compound & case & method & remark & solute-induced change in the work of separation per solute atom in the Rice-Wang model, lowest-energy site on either fracture surface (negative = embrittling) [eV] \\
\hline
Ag at a Σ = 19 (116)[1-10] symmetric tilt GB in body-centred cubic Mo & 1 solute atom per 0.61 nm² & PBEsol & only its sign in r2SCAN was checked against measurements & -1.37 \\
Al solute at the (11-22)[1-100] symmetrical tilt grain boundary in hcp Ru & 1 solute atom per 0.95 nm² & RPBE & only its sign in r2SCAN was checked against measurements & -0.74 \\
Al solute at the Σ13 (510)/[001] symmetrical tilt grain boundary of fcc Cu & 1 solute atom per 0.98 nm² & RPBE & only its sign in r2SCAN was checked against measurements & 0.12 \\